DFT results

Calculations on the (10-10) hexagonal Bi2ZnSr6 surface (P-62m) (22.9 Å thick) with LDA (remark: doubtful: it includes the strain energy of another functional's geometry) yield a surface energy of 0.65 J/m2.

With r2SCAN+SOC, we obtain for a neutral sulfur vacancy defect (next to 2 Mo and 1 W) in monoclinic MoWSTe3 (Pm) (periodic cell with 24 atoms) a density of states within about 0.4 eV of the Fermi level of 0.345 states/eV per atom.